compound & case & functional & remark & result \\
\hline
the gas-phase reaction NbO(OtBu)3 → NbO(OH)(OtBu)2 + Me2C=CH2 & - & ωB97M-V//PBE0-D3(BJ) & not checked against measurements & HTS − H_reactants at 298 K, single step 218.8 kJ mol⁻¹; single-step Gibbs free energy barrier at 298 K and 1 bar 211 kJ mol⁻¹; single-step Gibbs free energy barrier at 500 K and 1 bar 205 kJ mol⁻¹; single-step Gibbs free energy barrier at 700 K and 1 bar 200 kJ mol⁻¹ \\
gas-phase reaction Ge(hmds)2 + NH3 → Ge(NH2)(hmds) + SiMe3(NHSiMe3) & hmds: bis(trimethylsilyl)amido & ωB97M(2)//PBE0-D3(BJ) & not checked against measurements; the barrier from the reactants' complex may be much higher & single-step enthalpy of the transition state relative to separated reactants at 298 K 35.9 kJ mol⁻¹ \\
gas-phase protolysis Pt(MeCp)(CH3)3 + H2O2 → Pt(MeCp)(CH3)2(OOH) + CH4 & - & r2SCAN-D4//ωB97X-D3(BJ) & the same calculation in ωB97M-V missed its lab check on activation energies & activation enthalpy at 298 K relative to the separated reactants on the singlet surface 120.4 kJ mol⁻¹ \\
gas-phase reaction Hf(OtBu)4 + HF → HfF(OtBu)3 + tBuOH & - & PBE0-D3(BJ) & not checked against measurements; the saddle lies below the separated products; the reactants first form a complex; the barrier from the reactants' complex may be much higher & single-step enthalpy of the transition state relative to separated reactants at 298 K -47.2 kJ mol⁻¹; ΔS‡ (298 K, 1 bar), one step, relative to separated reactants -181 J/(mol K) \\
the gas-phase abstraction Ta((CH3)3CN)(N(CH3)2)3 + H → Ta((CH3)3CN)(CH3NCH2)(N(CH3)2)2 + H2 & - & PW6B95-D3(BJ)//ωB97X-D3(BJ) & the same calculation in ωB97M-V missed its lab check on activation energies & enthalpy of activation at 298 K (doublet pathway, from separated reactants) 5.1 kJ mol⁻¹ \\
gas-phase reaction SeH(OEt) → SeH(OH) + C2H4 & - & r2SCAN-D4//PBE0-D3(BJ) & not checked against measurements & HTS − H_reactants at 298 K, single step 214.4 kJ mol⁻¹ \\
gas-phase conversion of NbCl₅ to Nb(OOH)Cl₄ via protonolysis by H₂O₂ with release of HCl & - & PW6B95-D3(BJ)//ωB97X-D3(BJ) & the same calculation in ωB97M-V missed its lab check on activation energies & activation enthalpy at 298 K relative to the separated reactants on the singlet surface 17.6 kJ mol⁻¹ \\
gas-phase reaction GaCl2(OMe) → GaHCl2 + HCHO & - & CCSD(T)//PBE0-D3(BJ) & not checked against measurements & HTS − H_reactants at 298 K, single step 163.5 kJ mol⁻¹ \\
the gas-phase reaction cyclo[CH(SiI3)CHCHCHCH] → cyclo[CHCHCHCHCHI] + SiI2 & - & CCSD(T)//PBE0-D3(BJ) & the same calculation in ωB97M-V missed its lab check on main-group barriers; the saddle lies below the separated products & transition-state enthalpy relative to reactants at 298 K, one step 261.1 kJ mol⁻¹ \\
gas-phase reaction GaEt3 + NH3 → GaEt2(NH2) + C2H6 & - & r2SCAN-D4//PBE0-D3(BJ) & not checked against measurements; the barrier from the reactants' complex may be much higher & single-step enthalpy of the transition state relative to separated reactants at 298 K 49.4 kJ mol⁻¹ \\
gas-phase reaction AsH2(nPr) → AsH3 + propene & - & CCSD(T)//PBE0-D3(BJ) & not checked against measurements & HTS − H_reactants at 298 K, single step 257.6 kJ mol⁻¹ \\
gas-phase reaction SeH(NH2) → Se + NH3 & - & ωB97M-V//PBE0-D3(BJ) & not checked against measurements; the products need a change of spin & HTS − H_reactants at 298 K, single step 157.7 kJ mol⁻¹; single-step Gibbs free energy barrier at 298 K and 1 bar 158 kJ mol⁻¹; single-step Gibbs free energy barrier at 500 K and 1 bar 158 kJ mol⁻¹; single-step Gibbs free energy barrier at 700 K and 1 bar 159 kJ mol⁻¹ \\
bimolecular oxidative-addition reaction between RhCl₃(g) and HCl(g) producing RhHCl₄(g) & - & PBE0-D3(BJ)//ωB97X-D3(BJ) & the same calculation in ωB97M-V missed its lab check on activation energies; a ground state's spin is unsure & 298 K activation enthalpy for the triplet channel measured from the separated-reactant asymptote 78.0 kJ mol⁻¹ \\
gas-phase silylation CoCp2 + SiH4 → Co(SiH3)Cp + CpH & - & r2SCAN-D4//ωB97X-D3(BJ) & not checked against measurements; the saddle lies below the separated products; part of the path wasn't followed, so the barrier may be higher & enthalpy of activation at 298 K (doublet pathway, from separated reactants) 91.6 kJ mol⁻¹ \\
gas-phase reaction Sc(Me-amd)3 → Sc(Me-amd)2(CH3) + CH3NCNCH3 & Me-amd: N,N'-dimethylacetamidinate & ωB97M-V//PBE0-D3(BJ) & this method missed its lab check on main-group barriers; the saddle lies below the separated products; a bond opens before this saddle, over an unknown barrier & transition-state enthalpy relative to reactants at 298 K, one step 249.2 kJ mol⁻¹ \\
gas-phase reaction TeH(NMe2) → Te + HNMe2 & - & ωB97M(2)//PBE0-D3(BJ) & not checked against measurements; the products need a change of spin & HTS − H_reactants at 298 K, single step 136.0 kJ mol⁻¹ \\